crystal; symmetry; case; functional; remark; result
YScAg4; P4/mmm; (101)-oriented surface, slab thickness = 10.0 Å; r2SCAN+rVV10; -; density of states within about 0.2 eV of the Fermi level 0.507 states/eV per atom
Ag2SbS3; Imm2; -; r2SCAN+SOC; doubtful: the cell's symmetry or starting geometry may have kept it from a lower structure; density of states within about 0.2 eV of the Fermi level 0.215 states/eV per atom
CdBiSb; P3m1; (11-20)-oriented surface, slab thickness = 12.8 Å; LDA; -; density of states within about 0.2 eV of the Fermi level 0.471 states/eV per atom
Y6PdBi2; P-62m; -; HSE06; -; density of states within about 0.2 eV of the Fermi level 1.029 states/eV per atom
Ba4InO; I41/a; (001)-oriented surface, slab thickness = 4.5 Å; HSE06; -; density of states within about 0.2 eV of the Fermi level 0.494 states/eV per atom
ScAu5; -; (010)-oriented film, roughly 8 Å in thickness, outermost Au sites occupied by Ni; PBEsol; -; "density of states within about 0.2 eV of the Fermi level 0.924 states/eV per atom; spin polarisation near the Fermi level -19.77 %; largest spin moment on one atom 0.156 μB"
Pt4Pd4Zn; I4/mmm; -; PBEsol; -; density of states within about 0.2 eV of the Fermi level 1.164 states/eV per atom
BaNiSi; Cmce; (001)-oriented surface, slab thickness = 15.0 Å; r2SCAN; -; density of states within about 0.2 eV of the Fermi level 0.767 states/eV per atom
Ni5In; Cmmm; -; r2SCAN; -; "density of states within about 0.2 eV of the Fermi level 0.945 states/eV per atom; spin polarisation near the Fermi level -63.79 %; largest spin moment on one atom 0.621 μB"
MnFe3Co2; Cmmm; (010)-oriented surface, slab thickness = 6.0 Å; LDA; -; "density of states within about 0.2 eV of the Fermi level 1.248 states/eV per atom; spin polarisation near the Fermi level 7.83 %; largest spin moment on one atom 2.613 μB"
IrB; Pnma; -; r2SCAN; -; density of states within about 0.2 eV of the Fermi level 0.105 states/eV per atom
Sc4Ge2O; I4/mmm; -; HSE06; -; density of states within about 0.2 eV of the Fermi level 0.832 states/eV per atom
AuBi; -; (110) film, about 10 Å thick, with Ag for the outermost Au; HISS+SOC; -; density of states within about 0.2 eV of the Fermi level 0.467 states/eV per atom
Ta5S8; C2/m; two-dimensional structure, 2-layer; r2SCAN+D3(BJ); doubtful; density of states within about 0.2 eV of the Fermi level 0.275 states/eV per atom
La3RhPt2In3; P-62m; -; vdW-DF3-opt2; -; density of states within about 0.2 eV of the Fermi level 0.755 states/eV per atom
WRh; Pmma; (100)-oriented surface, slab thickness = 8.8 Å; rev-vdW-DF2; -; density of states within about 0.2 eV of the Fermi level 0.841 states/eV per atom
Co2ZnSi; P4/mmm; (110)-oriented surface, slab thickness = 11.4 Å; LDA; -; density of states within about 0.2 eV of the Fermi level 0.715 states/eV per atom
CrTiHfN3; P3m1; (11-20)-oriented surface, slab thickness = 6.1 Å; r2SCAN; not the ground state; "density of states within about 0.2 eV of the Fermi level 0.336 states/eV per atom; spin polarisation near the Fermi level -2.33 %; largest spin moment on one atom 2.956 μB"
Sc5Sb4Se; Immm; (010) surface, 8.6 Å film; SOGGA; doubtful; density of states within about 0.2 eV of the Fermi level 0.327 states/eV per atom
LaNi3Si2; P63/mmc; (10-10) surface, 10.2 Å film; PBEsol; -; density of states within about 0.2 eV of the Fermi level 0.674 states/eV per atom
Hf2ZnC; R-3m; (11-20)-oriented surface, slab thickness = 8.1 Å; r2SCAN+D3(BJ); -; density of states within about 0.2 eV of the Fermi level 0.671 states/eV per atom
MgPd3Cu2; -; (10-10) film, about 7 Å thick ({211} on the underlying cubic axes); mBEEF; -; density of states within about 0.2 eV of the Fermi level 0.289 states/eV per atom
NbPt; Pmma; (100) surface, 11.5 Å film; r2SCAN; -; density of states within about 0.2 eV of the Fermi level 0.918 states/eV per atom
Y2RuCo; -; (110)-oriented film, thickness ≈ 7 Å; HSE06; -; "density of states within about 0.2 eV of the Fermi level 0.584 states/eV per atom; spin polarisation near the Fermi level -30.43 %; largest spin moment on one atom 1.789 μB"
Zr3NO; R-3; (0001)-oriented surface, slab thickness = 5.2 Å; SOGGA; -; density of states within about 0.2 eV of the Fermi level 0.806 states/eV per atom
CoAu8; I4/mmm; (100)-oriented surface, slab thickness = 17.4 Å; r2SCAN+rVV10; "not the ground state; doubtful"; "density of states within about 0.2 eV of the Fermi level 0.354 states/eV per atom; spin polarisation near the Fermi level -28.27 %"
YAu2Ga2; I4/mmm; (100)-oriented surface, slab thickness = 4.0 Å; HSE06; -; density of states within about 0.2 eV of the Fermi level 0.525 states/eV per atom
LaY5Al4; P4/mmm; (110)-oriented surface, slab thickness = 10.0 Å; r2SCAN; doubtful; density of states within about 0.2 eV of the Fermi level 0.738 states/eV per atom
YGeBi; Cmcm; (001)-oriented surface, slab thickness = 12.4 Å; r2SCAN+rVV10+SOC; -; density of states within about 0.2 eV of the Fermi level 0.434 states/eV per atom
Au2Cu3; R-3m; -; r2SCAN+rVV10; -; density of states within about 0.2 eV of the Fermi level 0.281 states/eV per atom
CoNiGe; -; (10-10)-oriented film, ~11 Å thick, indexed on the ordered crystal's axes; r2SCAN; -; "density of states within about 0.2 eV of the Fermi level 0.571 states/eV per atom; spin polarisation near the Fermi level -38.28 %; largest spin moment on one atom 1.688 μB"
Pt2AgCu4; R3m; -; r2SCAN+D3(BJ); -; density of states within about 0.2 eV of the Fermi level 0.336 states/eV per atom